Calculated properties

We ran PBEsol on VTaS4 [Cmmm] and found that its net spin moment is 0.1 μB per atom.
When the (0 0 1) Ni surface [Fm-3m] (slab thickness = 6.9 Å) is calculated with revPBE, the net spin moment is 0.7 μB per atom.
We ran PBEsol+U on TiVO4 [Pmn2_1] and found that its net spin moment is 0.2 μB per atom.
When a (100)-oriented film of RuCoGeSi (thickness t ≈ 14 Å (ordered-cell indices), Pb substitution at the outermost Ge sites) is calculated with r2SCAN, the net spin moment is 0.2 μB per atom.